First-principles data

La3NiO4 (P4/mmm); r²SCAN; formation energy: -2.79 eV atom⁻¹
V6InSn (P4/mmm); r²SCAN; formation energy: -0.05 eV atom⁻¹
ScNbSe4 (P1); r2SCAN+rVV10; formation energy: -1.29 eV atom⁻¹
HfNbS (P4/nmm); r²SCAN; formation energy: -1.08 eV atom⁻¹